AsCaNa3Sb2Sr2 (Amm2)
functional: HSE06
average bond length from Ca to its 11 closest atoms: 3.527 Å

lead(IV) sulfide (I4/mcm), with the lattice vectors of PbSe2
functional: r2SCAN
softest optical mode frequency at q = 0 (negative if unstable): -65.87 cm^-1

In2Mg (I4/mcm)
functional: HSE06
atomic volume: 25 Å^3/atom

ZnTa2O6 (C2/m)
functional: HSE06
CBM effective mass: 0.88 m_e

NaSSeY (R3m)
functional: r2SCAN
CBM effective mass: 0.54 m_e

Ba3S8Sn2Sr (C2)
functional: HISS
atomic volume: 30 Å^3/atom

tellurium disulfide (C2), [001]–[010] shear strain: +2.25%
functional: HSE06+D3
remark: without LO-TO splitting
highest phonon wavenumber at q = 0 (without LO–TO splitting): 462 cm^-1

SrSiF6 (R-3)
functional: PET-MAD-S 1.6 (machine-learned potential)
formation energy from the elements: -3.8 eV atom⁻¹

N2RbV (Fd-3m)
functional: vdW-DF3-opt2
speed of sound (longitudinal, polycrystalline): 6.414 km s⁻¹
vt (polycrystal): 3.106 km s⁻¹
θD^el: 399.5 K

Bi3InS6 (R3m)
functional: DD-RSH-CAM+SOC
calculated minimum direct band gap: 0.869 eV

LaNi2Y (Pm)
functional: WC
calculated E_gap: 0.0 eV

ZrSn2S3Se3 (P3m1)
functional: r2SCAN+D3(BJ)
formation energy from the elements: -0.9 eV atom⁻¹